DFT results

Crystal & Case & Theory & Remark & ΔE_rxn per molecule (vs uncoated surface + gas, negative if favourable) [eV] \\
\hline
clean Ru(0001) single-crystal surface & ordered monolayer of the phosphonic acid C12H11O3P (R-PO(OH)2 → RPO3H* + ½ H2, R = biphenyl-4-yl), molecular coverage 3.17 nm⁻², 1 per periodic cell & optB88-vdW on rev-vdW-DF2 geometries & not checked against measurements & -2.89 \\
clean W(110) single-crystal surface & ordered monolayer of the carboxylic acid C3H6O2 (R-COOH → RCOO* + ½ H2, R = ethyl), molecular coverage 3.54 nm⁻², 1 per periodic cell & BEEF-vdW on rev-vdW-DF2 geometries & not checked against measurements; a carboxylate has bent over, and binds through its carbon too & -1.60 \\
hydroxyl-terminated α-Al2O3(0001) (bridging OH, 15.3 nm⁻²) & ordered monolayer of the aminosilane C22H49NSi (O-H* + R-SiMe2(NMe2) → O-SiMe2R* + HNMe2, R = octadecyl), molecular coverage 3.41 nm⁻², 2 per periodic cell & r²SCAN+rVV10 on rev-vdW-DF2 geometries & not checked against measurements & -0.83 \\
clean Cu(111) single-crystal surface & ordered monolayer of the carboxylic acid C5H10O2 (R-COOH → RCOO* + ½ H2, R = butyl), molecular coverage 3.64 nm⁻², 1 per periodic cell & optB88-vdW on rev-vdW-DF2 geometries & not checked against measurements & -1.11 \\